Calculated properties

- ZnO (P6₃mc, no. 186), wurtzite-type, compressed along [0001] with transverse and shear stresses relaxed to zero: r²SCAN (remark: not checked against measurements) theoretical compressive strength at the first true-stress peak 7.46 GPa, compressive strain (L0 − L)/L0 at the stress peak 8 %, normalised ideal strength σid/E 0.051
- NbN (Fm3̄m, no. 225), [100] compression with full transverse and shear relaxation: r²SCAN (remark: not checked against measurements; in r2SCAN the structure is unstable, or nearly so, even before it's strained; earlier instabilities weren't tested) theoretical compressive strength at the first true-stress peak 431.2 GPa, compressive strain (L0 − L)/L0 at the stress peak 23.5 %, normalised ideal strength σid/E 0.665